| Crystal | Symmetry | Method | Calculated widest gap near the Fermi level [eV] | Calculated gap between filled and empty levels [eV] |
|---|---|---|---|---|
| In2GeSiO7 | #8 | HSE06@PBE | 4.179 | 4.179 |